Simulation summary

Within PBE, TaNbO5 [Cmcm] (at 4 GPa) is found to have an electron effective mass of 0.44 m_0.

Within PET-OMat-S (machine-learned potential), Rh2PtNi [P3m1] is found to have a lowest zone-center optical phonon frequency (negative if imaginary) of 65.50 cm-1.

Within PBEsol, TiNbRu2 [P4/mmm] ((001)-plane biaxial strain: +2%, cell clamped out of plane) is found to have a near-Fermi-level density of states (DOS, window half-width ≈ 0.2 eV) of 0.959 states/eV per atom, an average band velocity magnitude at E_F of 3.261 10⁵ m/s, an energy relative to the unstrained structure of 16.79 meV atom⁻¹ and an average of the two in-plane principal stresses (tension taken as positive) of 9.536 GPa.

MoPt2-type VPt2 [Immm] was studied in PBE, where its near-Fermi-level density of states (DOS, window half-width ≈ 0.2 eV) equals 0.720 states/eV per atom and its average band velocity magnitude at E_F equals 4.451 10⁵ m/s.

Within PBE+D3, In3NP2 [P3m1] (remark: doubtful: it includes the strain energy of another functional's geometry) is found to have a formation energy of 0.0 eV/atom.

KS [P-62m] was studied in PBE, where its harmonic mean of the directional hole effective masses equals 1.950 m_0.

Fe3NiB4 [Pm] (biaxial ε_∥ = +2.4%, (010) plane) was studied in optB88-vdW, where its magnetic moment equals 0.3 μB/atom.

FeZn13 [C2/m] (+1.6% biaxial strain in the (001) plane) was studied in PET-OMAD-S (machine-learned potential), where its energy relative to the unstrained structure equals 2.991 meV atom⁻¹ and its average of the two in-plane principal stresses (tension taken as positive) equals 2.133 GPa.